PBEsol gives Al-site Ru in the Σ5 (310)/[001] symmetric tilt GB of NiAl with the CsCl structure (solute coverage 1.29 atoms/nm²) (remark: not checked against measurements) a lowest segregation energy relative to the same kind of site in bulk NiAl (negative if bound) of -0.59 eV.